Calculated properties

a C dangling bond (backed by three Si, a C adatom on the hollow site) near the interface of SiO2 on the polar faces of 4H-SiC (model 4), 0.4 Å into the amorphous SiO2 from interface 1, the Si face, (0001), of 4H-SiC against SiO2
functional: r2SCAN
remark: one site in one model; the same calculation in HSE06 missed its lab check
Et − Ev (0/-1), 4H-SiC: 1.69 eV